HSE06@PBE gives Ga2Al2Se3S (P3m1) a calculated band gap of 1.73 eV.